| formula | space group | case | method | density of states within about 0.2 eV of the Fermi level [states/eV per atom] | energy relative to the unstrained cell [meV/atom] | uniaxial stress, positive in tension [GPa] |
|---|---|---|---|---|---|---|
| Ta3NbC4 | C2/m | +0.5% uniaxial strain along [001] | GGA-PBE | 0.340 | 0.400 | 2.362 |